Crystal & Symmetry & System & Theory & Remark & Result \\
\hline
Mn1 Sb1 Ti1 & P4/nmm & (001) slab, 12.1 Å thick film & GAM & - & density of states within about 0.2 eV of the Fermi level 0.564 states/eV per atom \\
Ag2Cu3In & Cm & (010) surface, 6.1 Å film & HSE06 & - & density of states within about 0.2 eV of the Fermi level 0.271 states/eV per atom \\
MnPt2Ni9 & P-3m1 & (0001) surface, 18.6 Å film & PBEsol & - & density of states within about 0.2 eV of the Fermi level 1.356 states/eV per atom; largest spin moment on one atom 3.382 μB \\
Cr1 Fe3 Sb4 & P$\bar{3}$m1 & (10$\bar{1}$0) slab, 6.8 Å thick film & HSEsol & - & density of states within about 0.2 eV of the Fermi level 0.337 states/eV per atom; spin polarisation near the Fermi level 6.10 %; largest spin moment on one atom 3.641 μB \\
Ni3 Sn2 & R$\bar{3}$m & (10$\bar{1}$1) slab, 13.2 Å thick film & r²SCAN & - & density of states within about 0.2 eV of the Fermi level 0.657 states/eV per atom \\
Bi1 C2 Sc4 Zn1 & P$\bar{6}$m2 & (11$\bar{2}$0) slab, 5.0 Å thick film & r²SCAN & - & density of states within about 0.2 eV of the Fermi level 0.564 states/eV per atom \\
Ga1 Hf1 V1 & - & (100) slab, ≈9-Å-thick layer with the outermost Ga substituted by Al, indices in the ordered crystal's lattice basis & r²SCAN & - & density of states within about 0.2 eV of the Fermi level 0.946 states/eV per atom \\
AuAsTe4 & C2/m & (010) surface, 4.2 Å film & r²SCAN & doubtful & density of states within about 0.2 eV of the Fermi level 0.580 states/eV per atom \\
Cr8 Ru1 & I4/mmm & (110) slab, 18.1 Å thick film & HSE12 & - & density of states within about 0.2 eV of the Fermi level 0.516 states/eV per atom \\
Au2AgZn & P4/mmm & (110) surface, 6.3 Å film & r²SCAN+D3(BJ) & doubtful & density of states within about 0.2 eV of the Fermi level 0.286 states/eV per atom \\
HfGe$_{2}$ (hafnium digermanide) & P6$_{2}$22 & - & PBEsol & - & density of states within about 0.2 eV of the Fermi level 0.362 states/eV per atom \\
Pt1 S4 Y5 & I4/mmm & (100) slab, 3.9 Å thick film & r²SCAN+SOC & - & density of states within about 0.2 eV of the Fermi level 1.142 states/eV per atom \\
C3 Si2 W1 & - & (010) slab, ≈14-Å-thick layer with the outermost C substituted by Ge, indices in the ordered crystal's lattice basis & vdW-DF3-opt1 & - & density of states within about 0.2 eV of the Fermi level 0.329 states/eV per atom \\
Fe6 Ge2 P1 & P$\bar{6}$2m & (10$\bar{1}$0) slab, 21.8 Å thick film & HSE06 & - & density of states within about 0.2 eV of the Fermi level 0.304 states/eV per atom; spin polarisation near the Fermi level 14.39 %; largest spin moment on one atom 3.101 μB \\
B2 C1 Ce1 Rh2 & I4/mmm & - & BEEF-vdW & doubtful: the average over energy may be far from the value at the Fermi level itself, and can even change the other way & density of states within about 0.2 eV of the Fermi level 1.176 states/eV per atom \\
La2 Rh1 Se1 & R$\bar{3}$m & - & OFR2 & - & density of states within about 0.2 eV of the Fermi level 0.643 states/eV per atom; mean Fermi velocity 3.851 10⁵ m/s \\
Ti1 W3 & Fm$\bar{3}$m & - & mBEEF & - & density of states within about 0.2 eV of the Fermi level 0.788 states/eV per atom; mean Fermi velocity 5.825 10⁵ m/s \\
Hf1 In3 Pd4 & I4/mmm & (100) slab, 4.6 Å thick film & HSE06 & doubtful & density of states within about 0.2 eV of the Fermi level 0.357 states/eV per atom \\
In2 La1 Mg1 Pd4 & R$\bar{3}$m & (11$\bar{2}$0) slab, 9.1 Å thick film & PBEsol & - & density of states within about 0.2 eV of the Fermi level 0.523 states/eV per atom \\
In1 Pd2 Sn1 Sr1 & P4/nmm & (100) slab, 7.0 Å thick film & r²SCAN & - & density of states within about 0.2 eV of the Fermi level 0.530 states/eV per atom \\
Ir1 Rh3 & I4/mmm & (100) slab, 7.6 Å thick film & PBEsol & - & density of states within about 0.2 eV of the Fermi level 1.812 states/eV per atom \\
Ba1 Cu4 P2 & R$\bar{3}$m & - & SG4 & - & density of states within about 0.2 eV of the Fermi level 0.282 states/eV per atom \\
Ga1 La1 Pd2 & P6$_{3}$/mmc & (10$\bar{1}$0) slab, 11.4 Å thick film & r²SCAN+SOC & - & density of states within about 0.2 eV of the Fermi level 0.551 states/eV per atom \\
Ge1 Sc6 Te5 & C2/m & (100) slab, 10.0 Å thick film & r²SCAN & - & density of states within about 0.2 eV of the Fermi level 0.575 states/eV per atom \\